First-principles data

When Ag5Pd4 (C2/m, #12) (+0.75% biaxial strain parallel to (001)) is calculated with EAM (force field), the E(ε) − E(0) is 0.768 meV atom⁻¹ and the average in-plane stress (tensile positive) is 1.016 GPa. We ran r2SCAN+rVV10 on Pb6S2SeTe3 (Pmmm, #47) (+1.5% biaxial strain parallel to (001)) and found that its E(ε) − E(0) is 4.066 meV atom⁻¹ and its average in-plane stress (tensile positive) is 1.365 GPa. When Ru2As3P (Pm) (+1.2% biaxial strain in the (001) plane) is calculated with DFT-r2SCAN, the E(ε) − E(0) is 5.490 meV atom⁻¹ and the average in-plane stress (tensile positive) is 4.542 GPa. We ran SevenNet-0 (machine-learned potential) on Y3CoAl3Si2 (P-62m) (+4.5% shear strain between [0001] and [1-100]) and found that its E(ε) − E(0) is 4.523 meV atom⁻¹ and its τ is 1.722 GPa. When Al3Pd4La (C2/m, #12) (+2% biaxial strain parallel to (0001)) is calculated with PET-OMat-S (machine-learned potential), the E(ε) − E(0) is 8.050 meV atom⁻¹ and the average in-plane stress (tensile positive) is 3.447 GPa. When RuO2 (P42/mnm) (-3% biaxial strain in the (001) plane) is calculated with GFN1-xTB (tight binding), the E(ε) − E(0) is 17.55 meV atom⁻¹ and the average in-plane stress (tensile positive) is -10.20 GPa. When PbMgSSe (P-6m2, #187) (-0.8% biaxial strain parallel to (0001)) is calculated with DFT-PBEsol, the E(ε) − E(0) is 1.041 meV atom⁻¹ and the average in-plane stress (tensile positive) is -0.875 GPa. When Sb2Se2Te (R-3m, #166) (uniaxial [11-20] strain of +1%) is calculated with DFT (LDA), the E(ε) − E(0) is 0.490 meV atom⁻¹ and the applied uniaxial stress (σ > 0 for tension) is 0.599 GPa. We ran DFT-r2SCAN on scheelite HfGeO4 (+6.75% [110]/[001] shear strain) and found that its E(ε) − E(0) is 11.98 meV atom⁻¹ and its τ is 5.301 GPa. When CuMoNbTi (Pmmm, #47) (+0.5% biaxial strain parallel to (001)) is calculated with SevenNet-l3i5 (machine-learned potential), the E(ε) − E(0) is 0.287 meV atom⁻¹ and the average in-plane stress (tensile positive) is 0.564 GPa. We ran SevenNet-0 (machine-learned potential) on Mn2AlB2 MAB phase (Cmmm) (+2.4% biaxial strain in the (100) plane, other dimensions held) and found that its E(ε) − E(0) is 12.53 meV atom⁻¹ and its average in-plane stress (tensile positive) is 8.078 GPa. When CuAu5In2 (Pmm2) (+1% biaxial strain in the (010) plane) is calculated with DFT-r2SCAN, the E(ε) − E(0) is 1.172 meV atom⁻¹ and the average in-plane stress (tensile positive) is 0.996 GPa. We ran DFT-PBEsol on Ti4Zr2GeAs2 (Amm2, #38) (+3% biaxial strain parallel to (001)) and found that its E(ε) − E(0) is 17.92 meV atom⁻¹ and its average in-plane stress (tensile positive) is 5.805 GPa. We ran DFT-r2SCAN on Bi2Se3 (P31c, #159) ((10-10)-plane biaxial strain: +2%, cell clamped out of plane) and found that its E(ε) − E(0) is 3.443 meV atom⁻¹ and its average in-plane stress (tensile positive) is 0.888 GPa. We ran MACE-MPA-0 (machine-learned potential) on BiTi7 (I4/mmm, #139) (-3% biaxial strain parallel to (110)) and found that its E(ε) − E(0) is 23.99 meV atom⁻¹ and its average in-plane stress (tensile positive) is -7.288 GPa. We ran PET-OMat-S (machine-learned potential) on Zn2Cu4MnMg (P4/mmm, #123) (+1.5% biaxial strain parallel to (100)) and found that its E(ε) − E(0) is 3.491 meV atom⁻¹ and its average in-plane stress (tensile positive) is 2.681 GPa. We ran r2SCAN+D3(BJ) on Nb3TeI7 (P3m1, #156) (+1.6% [11-20] uniaxial strain, lateral dimensions fixed) and found that its E(ε) − E(0) is 1.982 meV atom⁻¹ and its applied uniaxial stress (σ > 0 for tension) is 1.312 GPa. When LaCsS2 (R-3m, #166) (-0.8% biaxial strain parallel to (11-20)) is calculated with PET-OMat-S (machine-learned potential), the E(ε) − E(0) is 0.943 meV atom⁻¹ and the average in-plane stress (tensile positive) is -0.583 GPa. We ran CHGNet 0.3.0 (machine-learned potential) on reidite (ZrSiO4) (I41/a, #88) (+1.5% biaxial strain parallel to (110)) and found that its E(ε) − E(0) is 5.102 meV atom⁻¹ and its average in-plane stress (tensile positive) is 5.035 GPa. We ran GFN1-xTB (tight binding) on CuAu-ordered InGaP2 (P-4m2) (+2.4% biaxial strain in the (001) plane) and found that its E(ε) − E(0) is 7.765 meV atom⁻¹ and its average in-plane stress (tensile positive) is 2.113 GPa. When V2MgO5 (Cmcm, #63) (uniaxial [001] strain of +2.4%) is calculated with PET-OMat-S (machine-learned potential), the E(ε) − E(0) is 2.100 meV atom⁻¹ and the applied uniaxial stress (σ > 0 for tension) is 2.164 GPa. We ran PET-OMat-S (machine-learned potential) on Au8Ag (I4/mmm) (+1% uniaxial strain along [110], other dimensions held) and found that its E(ε) − E(0) is 0.939 meV atom⁻¹ and its applied uniaxial stress (σ > 0 for tension) is 1.666 GPa. When a 2D sheet of ordered GeSe0.5Te0.5 (under an in-plane biaxial strain of +1.5%) is calculated with PET-OMAD-S (machine-learned potential), the E(ε) − E(0) is 3.098 meV atom⁻¹ and the mean in-plane 2D stress (positive = tensile) is 0.750 N/m. When Al2Ga3InAs2Sb4 (P1, #1) (+2% [010] uniaxial strain, lateral dimensions fixed) is calculated with MACE-MPA-0 (machine-learned potential), the E(ε) − E(0) is 3.159 meV atom⁻¹ and the applied uniaxial stress (σ > 0 for tension) is 1.738 GPa. When Al4Pd5Mg (P4/mmm, #123) ((100)-plane biaxial strain: -3%, cell clamped out of plane) is calculated with DFT-PBEsol (remark: doubtful), the E(ε) − E(0) is 27.37 meV atom⁻¹. When MgHg5SeTe5 (P3m1) (-1.5% uniaxial strain along [1-100]) is calculated with DFT-r2SCAN, the E(ε) − E(0) is 0.793 meV atom⁻¹ and the applied uniaxial stress (σ > 0 for tension) is -0.533 GPa. We ran DFT-r2SCAN on ordered MgS0.125Se0.875 (P3m1, #156) (-4.5% biaxial strain parallel to (0001)) and found that its E(ε) − E(0) is 30.92 meV atom⁻¹ and its average in-plane stress (tensile positive) is -4.457 GPa. When SnBiPS6 (R3, #146) (+3% biaxial strain parallel to (0001)) is calculated with rev-vdW-DF2, the E(ε) − E(0) is 12.62 meV atom⁻¹ and the average in-plane stress (tensile positive) is 3.039 GPa. When ordered Ge1.5Si1.5N4 (R3, #146) (+1.5% biaxial strain parallel to (0001)) is calculated with DFT-PBEsol, the E(ε) − E(0) is 7.275 meV atom⁻¹ and the average in-plane stress (tensile positive) is 7.392 GPa. We ran MACE-MPA-0 (machine-learned potential) on FeMnGe2 (P4/mmm, #123) (-2.25% biaxial strain parallel to (100)) and found that its E(ε) − E(0) is 6.501 meV atom⁻¹ and its average in-plane stress (tensile positive) is -3.914 GPa. We ran rev-vdW-DF2 on PtSCl2 (P-1) (-2.4% biaxial strain in the (100) plane) and found that its E(ε) − E(0) is 2.814 meV atom⁻¹ and its average in-plane stress (tensile positive) is -0.758 GPa. We ran DFT-r2SCAN on hexagonal WO3 (P6/mmm) (+1% biaxial strain in the (11-20) plane) and found that its E(ε) − E(0) is 4.419 meV atom⁻¹ and its average in-plane stress (tensile positive) is 4.982 GPa.